[DFT (PBEsol)] Ti on Hf's site in a stack of monoclinic HfO2(010) between TiN(001) electrodes, 3.3 Å from the electrode's outer plane at interface 1, in the monoclinic HfO2, at a site bonded to 7 O, 9.4×10¹³ per cm² (remark: one site in one model; includes another atom's leaving its site): number of Bader electrons that the electrode gains from the defect = -0.11, Bader charge of the Ti atom = 2.17 e